Computed values

According to DFT (LDA), the (112̄0) surface of potassium scandium oxide (KScO₂) (R3̄m) (4.8 Å film) has a mean distance to the nearest neighbour of 2.172 Å, a distance between the film's outermost nuclei of 3.710 Å and a shortest distance between two atoms of 1.961 Å.

According to DFT-PBEsol, the (112̄0) surface of cadmium manganese telluride (CdMnTe₂) (P3̄m1) (8.3 Å film) has a mean distance to the nearest neighbour of 2.822 Å, a distance between the film's outermost nuclei of 7.600 Å and a shortest distance between two atoms of 2.792 Å.

According to DFT-PBEsol, the (001) surface of CrGeTe₂ (Pnnm) (8.1 Å film) has a mean distance to the nearest neighbour of 2.719 Å, a distance between the film's outermost nuclei of 6.374 Å and a shortest distance between two atoms of 2.688 Å.

According to DFT-PBEsol, the (110) surface of titanium tin sulfide (TiSnS₄) (Imma) (10.0 Å film) has a mean distance to the nearest neighbour of 2.376 Å, a distance between the film's outermost nuclei of 8.309 Å and a shortest distance between two atoms of 2.278 Å.

At the DFT-PBEsol level, the (101̄0) surface of wurtzite ZnSe (P6₃mc) (13.8 Å film) shows a mean distance to the nearest neighbour of 2.402 Å, a distance between the film's outermost nuclei of 11.89 Å and a shortest distance between two atoms of 2.323 Å.

At the DFT-PBE level, the (112̄0) surface of barium strontium fluoride (BaSrF₄) (R3̄m) (4.3 Å film) shows a mean distance to the nearest neighbour of 2.452 Å, a distance between the film's outermost nuclei of 2.321 Å and a shortest distance between two atoms of 2.410 Å.

According to DFT-PBE, the (001) surface of bcc Fe (Im3̄m) (5.7 Å film) has a mean distance to the nearest neighbour of 2.437 Å, a distance between the film's outermost nuclei of 4.284 Å and a shortest distance between two atoms of 2.437 Å.

At the DFT-PBEsol level, the (110) surface of bcc Ta (13.9 Å film) shows a mean distance to the nearest neighbour of 2.791 Å, a distance between the film's outermost nuclei of 11.41 Å and a shortest distance between two atoms of 2.767 Å.

According to DFT-PBEsol, the (112̄0) surface of cadmium tin arsenide (CdSnAs₂) (R3̄m) (4.0 Å film) has a mean distance to the nearest neighbour of 2.528 Å, a distance between the film's outermost nuclei of 3.406 Å and a shortest distance between two atoms of 2.492 Å.

According to DFT-PBE, the (100) surface of manganese tin germanide (MnSnGe) (P4/nmm) (10.8 Å film) (remark: not the ground state) has a mean distance to the nearest neighbour of 2.580 Å, a distance between the film's outermost nuclei of 9.223 Å and a shortest distance between two atoms of 2.449 Å.

At the DFT-PBEsol level, the (110) surface of intermetallic Ni₂CuZn (Fm3̄m) (4.0 Å film) shows a mean distance to the nearest neighbour of 2.407 Å, a distance between the film's outermost nuclei of 2.507 Å and a shortest distance between two atoms of 2.398 Å.

According to DFT-r2SCAN, the (112̄0) surface of Ga₂AsSb (P3m1) (6.2 Å film) has a mean distance to the nearest neighbour of 2.488 Å, a distance between the film's outermost nuclei of 4.843 Å and a shortest distance between two atoms of 2.411 Å.

At the DFT-PBEsol level, the (11-20) surface of CdZnS2 (P3m1) (7.9 Å film) shows a mean distance to the nearest neighbour of 2.329 Å, a distance between the film's outermost nuclei of 6.557 Å and a shortest distance between two atoms of 2.243 Å.

According to DFT-r2SCAN, the (100) surface of gallium aluminum antimonide (Ga₂Al₃Sb₅) (Imm2) (6.5 Å film) has a mean distance to the nearest neighbour of 2.659 Å, a distance between the film's outermost nuclei of 4.874 Å and a shortest distance between two atoms of 2.641 Å.

At the DFT-PBE level, the (112̄0) surface of delta-WN (4.3 Å film) shows a mean distance to the nearest neighbour of 2.114 Å, a distance between the film's outermost nuclei of 2.707 Å and a shortest distance between two atoms of 2.088 Å.

At the DFT-PBEsol level, the (010) surface of magnesium zinc oxide (MgZnO₂) (Pmc2₁) (11.2 Å film) shows a mean distance to the nearest neighbour of 1.930 Å, a distance between the film's outermost nuclei of 9.310 Å and a shortest distance between two atoms of 1.888 Å.